DFT results

r2SCAN run on ZnSe (zinc(II) selenide) (F-43m), negative Frank partial dislocation, Burgers vector 1/3⟨111⟩, line along ⟨110⟩, fault plane (111), lowest core structure found, dipole array with cores 17 Å apart (remark: not checked against measurements) finished: most acute bond angle at the selenium core = 85 degrees, largest bond angle in the Se core = 143 degrees, minimum Voronoi atomic volume deviation from the bulk value in the Se dislocation core = -10.7 %, maximum Voronoi volumetric strain of an atom at the Se core, relative to bulk = 20.4 %